DFT results

| crystal | system | method | remark | log10 of the uptake rate on TiC(100) over that on SiO2 (250 °C) |
|---|---|---|---|---|
| bare TiC(100) surface versus an amorphous SiO₂ surface with 4.1 OH per nm² | initial uptake of MoCl5 after the inhibitor (dimethylamino)trimethylsilane (100 Pa; a layer with a one-molecule gap in each cell wherever it stays), precursor pressure of 10 Pa | transition-state theory on rev-vdW-DF2//r2SCAN+rVV10 (no better than guessing on published processes) | this method missed its lab check on sticking probabilities; first steps on ideal surfaces, not a film's selectivity; one patch of a glass that a learned potential made; the slab has a lower form; this approach missed its lab check on selectivity | 8.4 |